Calculated properties

| formula | symmetry | system | theory | calculated band gap [eV] |
|---|---|---|---|---|
| LaZr2Ga2 | I4/mmm, tetragonal | - | HSEsol | 0.0 |
| WRhPt | Imm2 | - | HSE06 | 0.0 |
| HfNI | P4/nmm, tetragonal | in the ThNI lattice | B3PW91 | 2.2 |
| Mg2CdZn3S6 | P3m1, trigonal | - | HSE06 | 1.7 |